Ca1 Se2 Y1 in #123 by GGA-PBEsol => energy of formation -1.9 eV/atom
ordered YSn$_{0.5}$Ge$_{0.5}$ in #12, 2/2 superlattice by GGA-PBEsol => energy of formation -0.9 eV/atom